Formula; Symmetry; Functional; Remark; Magnetic moment [μB/atom]
V3LiOF11; P2_1; r²SCAN+U+rVV10; the magnetic order is undecided; 0.0
CaSnC2O6; P-1; r²SCAN+rVV10; -; 0.0